Calculated properties

Compound; Space group; System; lab value; Functional; Result
Zn4SnSiO8; I-4; -1.5% biaxial strain in the (110) plane; -; GGA-PBEsol; "lattice constant c 6.642 Å; density 5.247 g/cm³; mean distance to the nearest neighbour 1.830 Å; shortest distance from Zn to its first shell of neighbours 1.920 Å; longest distance from Zn to its first shell of neighbours 1.993 Å; strain normal to the (110) plane 1.531 %"
low-cristobalite AlPO4; C222_1; -; AlPO4 (phase not stated): formation enthalpy = -1733.8 kJ/mol (single crystal, 298 K); GGA-PBE; formation energy -2.63 eV per atom
In2Te3; Immm; -; In2Te3 (β, sphalerite, F-43m): density = 5.73 g/cm³; PBE+D3(BJ); "density 6.794 g/cm³; mean distance to the nearest neighbour 3.060 Å; lattice constant a 4.376 Å; lattice constant b 6.189 Å; lattice constant c 22.11 Å; shortest distance from In to another atom 3.007 Å"
MnRb2O2; Pbcn; -; -; r²SCAN; largest spin moment on one atom 4.330 μB